HISS run on interstitial-type H defect near the interface of an orthorhombic Hf0.5Zr0.5O2(100) layer on non-crystalline SiO2, depth of 2.8 Å in amorphous SiO2 from interface 2, 1 O neighbor(s) in charge state +1, 1 Si and 1 Zr neighbor(s) in charge state -1 (remark: one site in one model; its depth differs with its charge; the same calculation in HSE06 missed its lab check) finished: effective correlation energy U (negative for negative-U behavior), charge state 0 = -2.67 eV